With MACE-MPA-0+D3(BJ) (machine-learned potential), we obtain for a 2D sheet of WSSe (180°-twisted bilayer with S in the hollow position) an interlayer binding energy of the bilayer of 0.546 J m-2. With SevenNet-0 (machine-learned potential), we obtain for Be$_4$CuCd (No. 216) an E$_{form}$ of 0.0 eV/atom. Calculations on HfZrV$_2$Re$_2$ (No. 44) (m/n superlattice, m = 1, n = 1) with MS2 yield a density of states within about 0.4 eV of the Fermi energy of 0.610 states/eV per atom. With PBE+D3(BJ), we obtain for a 2D sheet of ZrTiBr$_2$ (bilayer, parallel stacking, Br over Ti) a density of states within about 0.2 eV of the Fermi energy of 0.601 states/eV per atom and an interlayer binding energy of the bilayer of 0.369 J m-2. Calculations on PdNiTe$_2$Se$_2$ (No. 3) (m/n superlattice, m = 2, n = 2) with PBEsol yield an E$_{form}$ of -0.3 eV/atom. Calculations on a sheet of PbTl2GeTe2 (two layers, turned 180°, Te over Te) with PBE+D3(BJ) (remark: doubtful) yield an E$_{vac}$ − E$_F$ of 5.0 eV. Calculations on a 2D sheet of GeSb$_2$S$_4$ with HSE06 (remark: doubtful) yield an electron affinity χ of 5.9 eV. Calculations on Si$_4$C$_2$SnGe (No. 6) (m/n superlattice, m = 3, n = 3) with PET-OMat-S (machine-learned potential) yield a volume of 17 A^3/atom. With MS2, we obtain for ZrTiGe$_2$ (No. 38) (remark: doubtful: it includes the strain energy of another functional's geometry) an E$_{form}$ of -0.6 eV/atom. With SCAN, we obtain for Mo$_6$IrPt (No. 200) (m/n superlattice, m = 1, n = 1) a density of states within about 0.4 eV of the Fermi energy of 1.079 states/eV per atom. With PBE, we obtain for Cs$_2$CdPbBr$_3$Cl$_3$ (No. 160) (m/n superlattice, m = 1, n = 1) (remark: doubtful: it includes the strain energy of another functional's geometry) an E$_{form}$ of -1.6 eV/atom. With SevenNet-0 (machine-learned potential), we obtain for HfTiTaNbN4 (P2/m) (1 + 1 superlattice) an E$_{form}$ of -1.4 eV/atom. With rigid-ion Morse (force field), we obtain for BaSrZrTiO$_6$ (No. 6) (m/n superlattice, m = 1, n = 1) (remark: doubtful) a compression modulus of 173 GPa. With HSE06@PBE, we obtain for a 2D sheet of GaTe an ionization potential of 5.7 eV. Calculations on HfSeS (No. 156) (m/n superlattice, m = 3, n = 3) with PBE+D3(BJ) yield a compression modulus of 39 GPa. With PBEsol, we obtain for Mn6AgZnC2 (P4/mmm) a net spin moment of 1.5 Bohr magnetons per atom. Calculations on Al$_2$Ga$_2$PAs$_2$Sb (No. 8) (m/n superlattice, m = 2, n = 2) with PBE yield a compression modulus of 61 GPa. With PBE, we obtain for cadmium thiogallate (CdGa$_2$S$_4$) an E$_{form}$ of -0.7 eV/atom. With PBE0, we obtain for Pb$_3$CdSe$_2$S$_2$ (No. 160) (m/n superlattice, m = 2, n = 2) a calculated band gap of 1.5 eV. Calculations on Ti$_4$GaSn (No. 187) (m/n superlattice, m = 1, n = 1) with RPBE yield a density of states within about 0.4 eV of the Fermi energy of 0.910 states/eV per atom. Calculations on Ag$_2$AuAs (No. 63) with PBE yield a density of states within about 0.4 eV of the Fermi energy of 0.133 states/eV per atom. With r²SCAN+rVV10, we obtain for TaNbSb$_4$ (No. 10) (m/n superlattice, m = 1, n = 1) a density of states within about 0.4 eV of the Fermi energy of 0.184 states/eV per atom. With PBEsol, we obtain for RuPtNi$_2$Si$_2$Ge$_2$ (No. 1) (m/n superlattice, m = 2, n = 2) a density of states within about 0.4 eV of the Fermi energy of 0.282 states/eV per atom. Calculations on K$_2$TlInO$_2$Se$_2$ (No. 25) (m/n superlattice, m = 1, n = 1) with PBEsol yield an E$_{form}$ of -0.9 eV/atom.